DFT results

crystal & symmetry & system & theory & remark & result \\
\hline
rhombohedral Sb2Te3 & - & B_Te, Wyckoff 6c, CN = 3 (Sb), d_avg = 3.00 Å & hybrid DFT (HSE06) & this charge state isn't settled & distance from the B atom to its nearest neighbour, Te (charge +1) 2.27 Å; displacement of the B atom from the lattice site (charge +1) 2.10 Å \\
wurtzite ZnO & P63mc & N on O's site next to interstitial Zn, charge +2, spin 1/2, about C1 symmetry, nucleus: Zn with 3 O at 1.95 to 1.97 Å and 1 N at 2.09 Å, 2.09 Å from the atom with the most spin & r²SCAN on HSE06 geometries & the isotropic part lacks core polarization & isotropic ⁶⁷Zn hyperfine coupling a -20.1 MHz; axial ⁶⁷Zn hyperfine coupling b (A∥ = a + 2b) 6.50 MHz \\
hydroxylated α-Al2O3(0001), with 15.3 bridging OH per nm² & - & surface O atom (bonded to H and 2 Al, and to O of the adsorbate; donating 2 H bonds to O; level with the adsorbate-free surface's top heavy atom) beside adsorbed atomic O, coverage 0.73 per nm² & HSE06 ΔSCF on r²SCAN+rVV10 geometries & - & core-level O 1s binding energy (from the vacuum level of the adsorbate-free surface, calibrated to one measured line) 537.93 eV; core-level O 1s binding-energy shift (relative to the substrate's own line) 3.77 eV \\
transition state for the gas-phase reaction of WF6 with Si(OH)(NH2)3 to give W(OSi(NH2)3)F5 and HF & - & singlet path; second reactant: a molecular model of a silanol on nitride; surface modeled: silicon nitride & ωB97X-D3(BJ) & - & magnitude of the imaginary frequency 391 cm-1; total Hirshfeld charge on the first reactant's atoms -0.11 e \\